{"compound": "calcium bismuth oxide (Ca3Bi2O)", "space_group": "Pbam", "method": "r2SCAN", "ρ [g/cm³]": 5.61, "formation energy ΔEcp relative to the most competing phases [meV per atom]": 73, "atomization energy per atom [eV atom⁻¹]": 3.91, "DOS at the Fermi level [per eV per atom]": 0.14}
{"compound": "thallium aluminum telluride (TlAlTe2)", "space_group": "I4/mcm", "method": "r2SCAN", "ρ [g/cm³]": 6.31, "formation energy ΔEcp relative to the most competing phases [meV per atom]": -80, "atomization energy per atom [eV atom⁻¹]": 3.12}
{"compound": "LiMgGa4 intermetallic", "space_group": "P-3m1", "method": "r2SCAN", "ρ [g/cm³]": 4.79, "formation energy ΔEcp relative to the most competing phases [meV per atom]": 108, "atomization energy per atom [eV atom⁻¹]": 2.57, "DOS at the Fermi level [per eV per atom]": 0.33}
{"compound": "lanthanum carbide (La3C2)", "space_group": "R-3m", "method": "r2SCAN+D4", "ρ [g/cm³]": 5.69, "DOS at the Fermi level [per eV per atom]": 0.419}
{"compound": "Sr4CaMg4Co3P8O32", "space_group": "P1", "method": "r2SCAN+U", "ρ [g/cm³]": 3.80, "formation energy ΔEcp relative to the most competing phases [meV per atom]": 18}
{"compound": "Ag3GeO4", "space_group": "P-43n", "method": "r2SCAN", "ρ [g/cm³]": 6.98, "formation energy ΔEcp relative to the most competing phases [meV per atom]": 21, "atomization energy per atom [eV atom⁻¹]": 3.74, "DOS at the Fermi level [per eV per atom]": 0.34}
{"compound": "NbOs intermetallic", "space_group": "Pm-3m", "method": "r2SCAN", "ρ [g/cm³]": 14.71, "formation energy ΔEcp relative to the most competing phases [meV per atom]": 98, "atomization energy per atom [eV atom⁻¹]": 7.43, "DOS at the Fermi level [per eV per atom]": 1.03}
{"compound": "hexagonal CdTe", "measured": "density = 5.9 g/cm³ (wurtzite, 300 K); CdTe (zincblende, F-43m): cohesive energy = 2.08 eV per atom", "method": "r2SCAN", "ρ [g/cm³]": 5.65, "formation energy ΔEcp relative to the most competing phases [meV per atom]": -331, "atomization energy per atom [eV atom⁻¹]": 2.24}